Calculations on triclinic CdGeO7SiSn (No. 1) (+2.4% [010] uniaxial strain) with PET-OMAD-S (machine-learned potential) yield an elastic strain energy of 2.787 meV per atom and a uniaxial stress (+ tensile, − compressive) of 3.029 GPa.
Calculations on beta-molybdenum digermanide (+1% biaxial strain parallel to (001)) with PET-MAD-S 1.6 (machine-learned potential) yield an elastic strain energy of 3.567 meV per atom and an average of the two in-plane principal stresses (tension taken as positive) of 3.771 GPa.